Simulation summary

DFT (LDA) gives Ba4SSe3 (space group P4/mmm) a lowest Γ-point phonon frequency excluding acoustic modes (imaginary reported as negative) of 38.88 cm^-1.